Calculated properties

[r²SCAN] La₆Al₂O (space group Fm3̄m), neutral vacant O site, 36-atom cell, from the pure elements (remark: doubtful): defect formation energy = 5.4 eV
[HSE06] GaAl₅P₂As₄ (space group P3m1), neutral Ga on the Al site (site 4 of 5), 48-atom cell: calculated largest Eg near the Fermi energy = 2.016 eV, calculated occupied-unoccupied gap = 2.016 eV
[HSE06] Fr₂LiInCl₆ (space group Fm3̄m), neutral vacant Li site, 40-atom cell (remark: doubtful): net spin magnetisation per cell = 1 Bohr magnetons
[HSE06] Fe₈Zn (space group I4/mmm), (100) facet, 8.4 Å film: calculated band gap = 0.0 eV
[r²SCAN+D3(BJ)+SOC] Sc2Cu2In (space group P4/mbm), (100) surface, 3.6 Å film: surface energy γ = 1.8 J/m^2
[r²SCAN+rVV10] NaN₃ (sodium azide) (space group R3̄m), (101̄0) facet, 10.5 Å film: surface energy γ = 0.6 J/m^2
[GFN1-xTB (tight binding)] LiCuAg₂Cl₄ (space group I4̄2m): atomic volume = 23 Å³ per atom
[rSCAN] B₃P₂As (space group Pmm2), Ge incorporated on the B sublattice (site 2 of 4), 1 in 12 (remark: doubtful: it includes the strain energy of another functional's geometry): substitution energy = 2.9 eV
[M08-SO] Cu₃AgCd₂Si₂S₄Te₄ (space group C2): calculated band gap = 2.9 eV
[MACE-MPA-0 (machine-learned potential)] Y₂LuNi₃In₃ (space group Amm2): bulk elastic modulus = 82 GPa
[HSE06] SrGa₂Al (space group Pnma), Sn incorporated on the Al sublattice, 1 in 8: substitution energy = 0.0 eV
[SG4] Ba2Au3Sn4As (space group P-4m2), neutral Au-on-Sn antisite (site 1 of 3), 30-atom cell: electronic density of states near the Fermi level (within about 0.4 eV) = 0.447 states/eV per atom
[PET-OMat-S (machine-learned potential)] Cu₂SiSe₄ (space group I4̄2m), (101) facet, 9.5 Å film: surface energy γ = 0.2 J/m^2
[N12] Al4CO4 (space group Cmc21), Pb substituting for Al (site 3 of 3), 6.25% Pb: net spin magnetisation per cell = 1 Bohr magnetons, largest single-site spin moment (m_max) = 0.256 Bohr magnetons
[LDA] ordered CuInS₁.₅Te₀.₅ (space group C2), Ag incorporated on the Cu sublattice, 1 in 8 (remark: doubtful: it includes the strain energy of another functional's geometry): substitution energy = 0.3 eV
[r²SCAN] Hf₂NbB₆ (space group P6/mmm): crystallographic density Dx = 9.861 g/cm3, mean nearest-neighbour (NN) spacing = 2.026 angstrom, a-axis length = 5.405 angstrom, c-axis lattice parameter = 3.426 angstrom, mean Hf–neighbor distance (12 nearest neighbors) = 2.488 angstrom
[r²SCAN] monoclinic tungsten trioxide (space group P2₁/c), Ti incorporated on the W sublattice (site 2 of 2), 1 in 8 (remark: doubtful): calculated occupied-unoccupied gap = 0.775 eV
[PBEsol] Zr3Co2Cu (space group P4/mmm): electronic density of states near the Fermi level (within about 0.2 eV) = 0.989 states/eV per atom
[MACE-MPA-0 (machine-learned potential)] CoNi2Zn (space group R-3m): elastic stiffness c44 = 69.23 GPa, VRH Poisson's ratio = 0.306, polycrystalline P-wave velocity = 5.652 km/s, isotropic aggregate VS = 2.986 km/s, Debye temperature from elastic constants = 439.3 K
[r²SCAN] Ti6O (space group C2/m), Cl substituting for O, 1 in 4: a-axis length = 5.138 angstrom, b = 8.905 angstrom, c-axis lattice parameter = 4.807 angstrom, average bond length at the dopant site (6 nearest neighbors) = 2.270 angstrom, relative change in volume per atom = 3.163 %
[r²SCAN] elpasolite Cs₂NaSbCl₆, neutral Na self-interstitial, 30-atom cell, from the pure elements: defect formation energy = -0.2 eV
[r²SCAN] Ag9AuSn4 (space group P1), middle pair: a-axis length = 7.272 angstrom, b = 9.279 angstrom, c-axis lattice parameter = 9.313 angstrom, shortest Au–Au distance = 4.208 angstrom
[PBEsol] LaYSbTe (space group R3m), Mn substituting for Sb, 1 in 7: electronic density of states near the Fermi level (within about 0.4 eV) = 0.443 states/eV per atom
[HSE06] fluorite-type CoSi2 (space group Fm-3m), Ir substituting for Si, 1 in 32: electronic density of states near the Fermi level (within about 0.4 eV) = 0.262 states/eV per atom
[PBEsol] MoRh₃Al₂ (space group P4/mmm) (remark: without LO-TO splitting): highest phonon wavenumber at q = 0 (without LO–TO splitting) = 387 cm^-1
[optB86b-vdW] LaSb (lanthanum antimonide) (space group P4/mmm), (110) facet, 11.7 Å film (remark: doubtful): vacuum work function = 3.7 eV
[PET-OMAD-S (machine-learned potential)] BaCuSbSe₃ (space group P1̄), Mg incorporated on the Sb sublattice, 1 in 6: substitution energy = -2.2 eV
[vdW-DF-cx] NiCuZnAl (space group P4mm) (remark: doubtful: it includes the strain energy of another functional's geometry): E_f = -0.3 eV/atom
[HSE06] La₄Zn₃Ga (space group R3̄m) (remark: doubtful: it includes the strain energy of another functional's geometry): E_f = -0.4 eV/atom
[r²SCAN+rVV10] Cu4Zn3Al2 (space group P-3m1), (10-10) surface, 10.8 Å film: electronic density of states near the Fermi level (within about 0.2 eV) = 0.308 states/eV per atom
[HSE06] ScOCl (scandium oxychloride), Br incorporated on the Cl sublattice in a sheet, 1 in 8: VBM depth below vacuum = 8.8 eV
[r²SCAN+D3(BJ)] Hf2ZrSnS8 (space group C2/m): atomic volume = 23 Å³ per atom